DFT results

bare Ru(0001), surface Ru atom (bonded to H and 9 Ru, and to C of the adsorbate; level with the adsorbate-free surface's top heavy atom; one of 2 alike) beside intact adsorbed Ta(NMe2)5, coverage 0.99 per nm²; PBEsol ΔSCF on r²SCAN+rVV10 geometries (remark: its lab check passed, but had no case like this; at best metastable, as a reacted form is lower); core-level Ru 3d5/2 binding energy (from the Fermi level, calibrated to one measured line): 279.74 eV; core-level Ru 3d5/2 binding-energy shift (relative to the substrate's own line): -0.26 eV